Computed values

Calculations on gaseous ZnEtI (name: ethyliodozinc) with G0W0@ωB97X-D3(BJ)//ωB97X-D3(BJ) (remark: not checked against measurements) yield a binding energy of occupied level 8, counted from the highest, with levels of like energy grouped of 17.4 eV, a binding energy of occupied level 9, counted from the highest, with levels of like energy grouped of 17.6 eV, a binding energy of occupied level 10, counted from the highest, with levels of like energy grouped of 20.4 eV, a binding energy of occupied level 11, counted from the highest, with levels of like energy grouped of 20.7 eV and a binding energy of occupied level 12, counted from the highest, with levels of like energy grouped of 24.2 eV.
Calculations on splitting of CHCHCCHCHCHC* into co-products CCHCHCHC* and C2H2* on the (111) face of platinum with harmonic transition-state theory on RPBE//rev-vdW-DF2 yield a log10 of the forward rate constant in s⁻¹ at 200 °C of 1.3, a log10 of the forward rate constant in s⁻¹ at 300 °C of 3.5, a log10 of the forward rate constant in s⁻¹ at 400 °C of 5.1 and a log10 of the reverse rate coefficient in s⁻¹ per surface site at 300 °C, for unit coverages of the reacting species of -1.1.
With ωB97M-V/C-PCM//B3LYP-D4, we obtain for the aqueous cleavage of the Si-Si bond of SiH(NH2)2-SiH3 (a cluster model of silicon-rich nitride) by F⁻ (associative pathway, 3 additional explicit waters, etchant concentration 1 mol/L) (remark: this method missed its lab check) a maximum Gibbs energy rise from the reactants or any minimum to a later transition state at 25 °C of 51.5 kJ/mol and a log10 of the per-bond transition state theory rate in s⁻¹ at 25 °C in 1 M etchant of 3.8.
Calculations on Be on Si's site in 3C-SiC in F-43m (3C polytype, charge -1, spin 1/2, about C3v symmetry, nucleus: Si with 4 C at 1.86 to 1.90 Å, 4.87 Å from the atom with the most spin, mean of 3 alike) with r2SCAN on HSE06 geometries yield a N↑ − N↓ in the atom's Voronoi cell of 0.008 electrons.
With PBE0-D3(BJ)/SMD//B3LYP-D4, we obtain for Si-O bond rupture in the Si(CH2CH2CF3)(OH)2-OSiH3 model cluster by water in aqueous solution, representing a low-k film or a silane monolayer (in pure water, 3 extra waters treated explicitly, associative pathway other than the most favorable one found) (remark: this method missed its lab check) a maximum Gibbs energy rise from the reactants or any minimum to a later transition state at 25 °C of 99.4 kJ/mol.
Calculations on nickel on the silicon site in zinc blende Si0.5Ge0.5 (an ordered alloy, charge -1, spin 1/2, about Cs symmetry, nucleus: Si with 4 Ge at 2.39 to 2.41 Å, 3.94 Å from the atom with the most spin, mean of 2 alike) with r2SCAN on HSE06 geometries (remark: not the lowest state that a search found; not HSE06's ground state) yield a N↑ − N↓ in the atom's Voronoi cell of 0.037 electrons.
Calculations on the reaction AlH3(N(CH3)3)* → AlH2(N(CH3)3)* + H* on Al-terminated Al3Ti(110) precovered with 17.9 Ti per nm² (supercell area of 1.4 nm²) with rev-vdW-DF2 (remark: this method missed its lab check on clean surfaces' barriers; the program warned about an electronic state; an adsorbed state may be short-lived; it may split as it lands; the surface itself rearranges) yield an Ea from the adsorbed reactant of 0.05 eV.
Calculations on a near-interface N-Ga3 dangling bond for HfO2 on GaN(0001) (1.2 Å into the GaN from interface 2, the N face, (000-1), of GaN against HfO2, total charge +1, reaction: among the atoms of N-H + H on an anion, a step that breaks N-H and O-H and forms N-H and O-H) with r²SCAN (remark: one path at one site in one model; a more direct path may be much lower; not checked against measurements) yield a transition-state energy relative to an isolated neutral dangling bond, gas-phase H2 and a hole at the valence-band maximum of GaN of -1.93 eV.
Calculations on K on Ta's site in Ta3N5 in Cmcm (on the 8f site with 6 N neighbours at a mean 2.09 Å) with r2SCAN with HSE06 band edges yield a (2-/2+) transition level above the valence band of 1.35 eV, a (2-/2+) transition level below the conduction band of 0.92 eV, a (4-/2-) transition level above the valence band of 1.81 eV and a (4-/2-) transition level below the conduction band of 0.46 eV.
Calculations on a (100) superlattice of anatase TiO2 and HfO2 (2 and 1 cation planes in turn, stress-free, space group Imma) with GGA-PBEsol (remark: not checked against measurements; functionals give different space groups) yield a calculated bandgap energy of 2.36 eV.
With RPBE//rev-vdW-DF2, we obtain for the dissociation of adsorbed HCOOH into adsorbed CHOH and O on PF3-precovered Mo(110) (3.6 PF3 per nm²) (supercell area of 1.12 nm²) (remark: not checked against measurements) a reaction energy with each species adsorbed separately of -1.43 eV.
With r²SCAN, we obtain for wurtzite-structure ZnO with 8.33% of its cation sites occupied by Cd ((0001) film, εxx = εyy = -3%, single SQS cell (Zn44Cd4O48), single ferroelectric domain) (remark: the same calculation in r2SCAN+rVV10 missed its lab check) an effective thin-film piezoelectric coefficient d33,f (substrate-clamped, along the surface normal) of 3.56 pm/V.
Calculations on an isolated Pt adatom on Cu(100) under 1.5% biaxial compressive strain with transition-state theory on r2SCAN+rVV10 (remark: not checked against measurements; the prefactor is assumed, and may be tenfold off) yield a surface exchange rate per path for the adatom at 25 °C of 9e-05 s⁻¹, a surface exchange rate per path for the adatom at 100 °C of 0.18 s⁻¹, a surface exchange rate per path for the adatom at 250 °C of 1100 s⁻¹ and a surface exchange rate per path for the adatom at 400 °C of 130000 s⁻¹.
With harmonic transition-state theory on r2SCAN+rVV10//rev-vdW-DF2, we obtain for ScCl3* → ScCl2* + Cl* on Al/Sc-terminated Al3Sc(111) with 3.4 preadsorbed CH3CH(CH2)CH3 per nm² (supercell area of 1.16 nm²) (remark: the same calculation in rev-vdW-DF2 missed its lab check on clean surfaces' barriers; the saddle has no imaginary mode on a rigid slab; the layer rearranges into a higher form than its reference, and a lower one may exist; may be too fast, as any rise to the separated fragments isn't counted) a log10 of the unblocked reaction probability per gas-surface encounter at 300 °C (no blocking by the layer) of 0.0.
Calculations on the gas-phase protolysis Cu(P(CH3)3)Cp + HCl → Cu(P(CH3)3)Cl + CpH with PW6B95-D3(BJ)//ωB97X-D3(BJ) (remark: the same calculation in ωB97M-V missed its lab check on activation energies) yield a singlet TS enthalpy relative to isolated reactants (T = 298 K) of 1.0 kJ/mol.
With r2SCAN on HSE06 geometries, we obtain for zirconium on the aluminum site next to zinc on the aluminum site in wurtzite AlN in P6_3mc, hexagonal (charge -1, spin 1/2, about Cs symmetry, nucleus: Al with 4 N at 1.86 to 1.91 Å, 3.32 Å from the atom with the most spin, mean of 2 alike) a ²⁷Al CQ of -3.29 MHz and a N↑ − N↓ in the atom's Voronoi cell of 0.011 electrons.
With HISS, we obtain for an aluminum-on-arsenic antisite in zinc blende AlAs in F-43m, cubic (μ_tot(q = 0) = 2 μB, μ_tot(q = -1) = 1 μB) (remark: this method missed its lab check) a (-/0) acceptor level above the valence band of 1.37 eV and a (-/0) acceptor level below the conduction band of 1.00 eV.
With DD-PBE0 on HSE06 geometries, we obtain for ruthenium on the zirconium site in monoclinic ZrO2 (charge +1, spin 3/2, about C1 symmetry, nucleus: Zr with 7 O at 2.04 to 2.25 Å, 3.2 Å from the atom with the most spin) (remark: hardly checked against measurements for such a metal; the isotropic part lacks core polarization) an axial hyperfine parameter b of ⁹¹Zr (defined by A∥ = a + 2b) of -1.00 MHz.
With PBEsol on rescaled r2SCAN geometries, we obtain for a suspended (100)-oriented film, 0.73 nm in thickness, of PtAl in P2_13, cubic (6 atomic layers, Al/Pt termination on both surfaces, each cut 0.92 Å above the next Al/Pt layer, ordered O adlayer on the top surface at 4.2 atoms/nm², T = 300 K, transport along the higher-conductance in-plane <100> direction) (remark: not checked against measurements) a ballistic electrical conductance per unit transverse length of 3.22 G₀/nm, an area-specific ballistic conductance G_bal/A of 0.341 ×10¹⁵ S/m², a conductance per unit cross section relative to bulk in the ballistic limit of 1.64, a fraction of bulk conductivity at the same constant scattering time of 1.04 and a ballistic conductance ratio G/G_clean (same crystallographic direction) of 0.699.
Calculations on the ligand transfer F* + HBr → Br* + HF, which hands Br to a top In atom (originally bonded to 6 F) on InF3(01-12) surface (1.17 nm² supercell) with HSE06-D3(BJ)//r2SCAN+rVV10 (remark: not checked against measurements) yield an energy of the most stable bound configuration located relative to reactants at infinite separation of -1.73 eV and an energy of the separated products relative to the most strongly bound state found of 1.06 eV.
With r2SCAN+rVV10, we obtain for the etch step HBr(g) → Br (on 2 La) + H (on 1 OH) (HBr splitting its H-Br bond, starting over La and O) on hydroxylated hexagonal La2O3(0001), with 10.0 OH per nm² (1.20 nm² cell) (remark: not checked against measurements; other bonds change too; the surface has many forms, and lower ones may exist; the surface is metastable, as it has a lower form) a reaction energy of the same dissociation, from separated reactants to the lowest product found (bonding may differ from the equation) of -2.35 eV.
With optB88-vdW//rev-vdW-DF2, we obtain for loss of one H from SiH3OC(CH3)(CHC(CH3)(O))* to form SiH2OC(CH3)(CHC(CH3)(O))* and H* on rhodium (100) (remark: the same calculation in rev-vdW-DF2 missed its lab check; it probably has a faster way to split; no saddle, as the path falls straight to the products; a reactant or product has no intact minimum; further bonds break past the saddle) a highest energy on the proposed pathway, relative to the vapour-phase reactant of -1.17 eV.
With r²SCAN, we obtain for oxygen on the nitrogen site next to beryllium on the boron site in c-BN (charge 0, atom: O with 3 B at 1.60 Å and 1 Be at 1.70 Å, part of the defect) a QTAIM atomic charge of O in the ground state of -1.61 e.
With harmonic transition-state theory on rev-vdW-DF2, we obtain for the reaction HfH(cyclo[CCHCHCHCH])Cp(NH)Cl* → HfH(cyclo[CCHCHCHCH])CpCl* + NH* on Hf/N-terminated HfN(100) (remark: this method missed its lab check on barriers; the barrier may be too low, as DFT didn't follow the whole path) a log10 of the forward rate constant in s⁻¹ at 200 °C of -9.0, a log10 of the forward rate constant in s⁻¹ at 300 °C of -5.2, a log10 of the forward rate constant in s⁻¹ at 400 °C of -2.5 and a log10 of the reverse rate coefficient in s⁻¹ per surface site at 300 °C, for unit coverages of the reacting species of 6.4.
Calculations on solid BiGa(tBu)3(Et)3 (molecular crystal, space group P21/c, 4 formula units per primitive cell) with rev-vdW-DF2 (remark: this method missed its lab check on differences between like compounds; this functional's sublimation energies depend on the pseudopotentials) yield a static-lattice sublimation energy of 123.4 kJ/mol, a sublimation enthalpy at 298 K from the static energy with a −2RT correction of 118.4 kJ/mol, a static sublimation energy without molecular relaxation of 125.7 kJ/mol and a ΔE_intra (crystal conformation → relaxed gas-phase conformation) of -2.3 kJ/mol.
With PBEsol on HSE06 geometries, we obtain for Y on Al's site next to interstitial O in α-Al2O3 in R-3c (charge +2, spin 1, about C1 symmetry, nucleus: O with 1 O at 1.38 Å and 3 Al at 1.88 to 2.04 Å, 5.26 Å from the atom with the most spin) an isotropic ¹⁷O HFCC of -2.17 MHz, an electron–nuclear dipolar coupling constant T for ¹⁷O (A∥ = A_iso + 2T) of -7.15 MHz, an oxygen-17 quadrupole coupling constant (QCC) of -15.2 MHz and a N↑ − N↓ in the atom's Voronoi cell of 0.075 electrons.
Calculations on zinc on the gallium site next to iron on the gallium site in beta-Ga2O3 (global-minimum configuration found for each charge state) with r²SCAN (remark: the supercell may bias an open shell's anisotropy; not checked against measurements) yield a rate of change of the formation energy with equibiaxial tensile strain in (001), charge -1, Fermi level at the top of the valence band of -79 meV/% and a first derivative of the defect formation energy with respect to tensile strain, [100] uniaxial stress, q = -1, Fermi level pinned at the top of the valence band of -23 meV/%.
Calculations on a phosphorus-on-indium antisite next to cadmium on the indium site in zinc blende InP (charge +1, atom: In with 4 P at 2.54 to 2.66 Å, 4.1 Å from the defect) with r²SCAN yield a QTAIM atomic charge of In in the ground state of 0.82 e and an In Bader charge variation ΔQ with respect to the perfect lattice of 0.00 e.
Calculations on vacancy-trapped bromine in Pd in Fm-3m, cubic (bromine uptake from HBr with H2 evolution, at a site bordered by 12 Pd, counting the cost of creating the vacancy) with r2SCAN+rVV10 on rescaled r2SCAN geometries (remark: not checked against measurements; run without spin, though r2SCAN would give the crystal moments) yield a solution energy without ZPE correction of 1.54 eV and an energy of solution corrected for zero-point vibrations using r2SCAN frequencies of 1.52 eV.
Calculations on the band of the O-H stretch of weakly hydrogen-bonded OH bonded to Si (one mode per cell) at the reacting site after the step Y-O-H* + HfCl4 → Y-O-HfCl3* + HCl (earlier: YCp3 binds at O-H and loses Cp as CpH, then H2O replaces the grafted group's Cp with OH, releasing CpH (twice)) on α-cristobalite SiO2(101) surface with 4.9 single silanol groups per nm² (1.6 nm² surface cell) with GGA-PBEsol (remark: such values missed their lab check in r2SCAN+rVV10; another conformer than in r2SCAN+rVV10; one OH had gained or lost an atom beforehand, which the equation doesn't show; the product may have lower forms) yield a harmonic vibrational frequency of 3559 1/cm.
With r2SCAN on HSE06 geometries, we obtain for the hydrogen interstitial next to strontium on the hafnium site in ordered Hf0.5Zr0.5O2 in Pc, monoclinic (polar orthorhombic phase, Hf and Zr in alternate (001) planes, charge 0, spin 1/2, about C1 symmetry, nucleus: Zr with 7 O at 2.02 to 2.29 Å, 4.02 Å from the atom with the most spin) (remark: this charge is never the stable one; the isotropic part lacks core polarization; in a test radical the isotropic part was over 25% off the all-electron value) an axial hyperfine parameter b of ⁹¹Zr (defined by A∥ = a + 2b) of -5.53 MHz.
With LAK + Landauer transport, we obtain for Cu at the grain boundary of a Σ5 (001) twist bicrystal of fcc Al (on Al sites, solute coverage 2.51 atoms/nm²) (remark: the same calculation in r2SCAN missed its lab check on pure metals' clean boundaries; the solute changed the boundary's structure; may not be converged) a change in specific resistance relative to the clean grain boundary of -0.002 fΩ m², an areal resistance of 0.300 fΩ m², an average probability of electron reflection of 30.1 % and a Landauer conductance per unit area of 1.004 ×10¹⁵ S/m².